{"compound": "amorphous InGaZnO4 quenched at 3 K/ps", "system": "O atom (bonded to 2 Ga and 1 Zn; to 1 In, 2 Ga and 1 Zn without the defect; 2.46 Å from the defect) at an O vacancy (charge 0; the missing O was bonded to 2 Ga and 2 Zn; nearest metals Ga at 1.5 Å, Zn at 1.8 Å, Zn at 1.9 Å, Ga at 2.4 Å and Zn at 3.5 Å)", "method": "LAK on r²SCAN geometries", "remark": "such values missed their lab check; a learned potential made the glass", "¹⁷O C_Q [MHz]": 4.67}